HSE06 hybrid DFT gives zirconium molybdenum selenide (ZrMo4Se10) (P-3m1) a computed electronic band gap of 0.00 eV.
HSE06 hybrid DFT gives Fe1 Ge1 Na2 S4 (C2) (spins up-up-down) a computed electronic band gap of 2.60 eV.
BEEF-vdW gives Au3Cu2 intermetallic (P-3m1) (+1.2% uniaxial strain along [11-20]) a computed electronic band gap of 0.00 eV.
GW (G0W0 from PBEsol) predicts that Bi1 Ge2 Sc1 Te5 (P3m1) (-1% biaxial strain in the (0001) plane) has a computed electronic band gap of 0.92 eV.